B2 NiAl (space group Pm-3m, cubic) by DFT-PBEsol => lattice parameter a 2.862 Å, ρ_calc 6.066 g/cm^3, ⟨dNN⟩ 2.479 Å [observed: a = 2.88 Å (CsCl type, 298 K), density 5.86 g/cm³]
cubic CaRh2O4 (space group Fd-3m, cubic), uniaxial strain ε = +3% along [111] by DFT-PBE => lattice parameter a 9.009 Å, ρ_calc 5.636 g/cm^3, ⟨dNN⟩ 2.112 Å, d_min(Rh–first shell) 2.086 Å, longest Rh–X distance (X = first-shell neighbor) 2.103 Å, strain averaged over the two transverse directions -0.996 %
tetragonal K4PtNiH4 (space group P4/mmm, tetragonal) by MACE-MPA-0+D3(BJ) (machine-learned potential) => volume 19.6 A^3/atom
NbSSe (space group P-3m1) by r²SCAN+rVV10 (remark: doubtful: it includes the strain energy of another functional's geometry) => E_form -1.12 eV/atom